Calculated properties

| Formula | Space group | Case | Method | Result |
|---|---|---|---|---|
| Sr2NbTiO6 | P4/mmm, No. 123 | -1% strain applied along the [001] axis | GGA-PBEsol | electronic density of states near the Fermi level (within about 0.2 eV) 0.191 states/eV per atom; ΔE vs. the undeformed cell 1.312 meV/atom; stress along the uniaxial loading direction (positive for tension) -3.377 GPa |
| InAgO | P4/mmm, No. 123 | constrained to the InNaO lattice | GGA-PBEsol | electronic density of states near the Fermi level (within about 0.2 eV) 0.244 states/eV per atom; ⟨v_F⟩ 5.689 10⁵ m/s |
| MgCdSn2O4 | P3m1, No. 156 | constrained to the MgCdZn2O4 lattice | PBEsol+D3(BJ) | electronic density of states near the Fermi level (within about 0.2 eV) 0.144 states/eV per atom |
| Ta2W3CN4 | P3m1, No. 156 | - | GGA-PBEsol | electronic density of states near the Fermi level (within about 0.2 eV) 0.415 states/eV per atom |